Al6P5Sb (C2), (100) slab, 17.7 Å thick film
functional: BEEF-vdW
remark: doubtful: it includes the strain energy of another functional's geometry
surface energy γ: 0.98 J m-2

CaCu4Zn4 (I4/m), (101) slab, 7.6 Å thick film
functional: vdW-DF-cx
remark: doubtful: it includes the strain energy of another functional's geometry
surface energy γ: 1.59 J m-2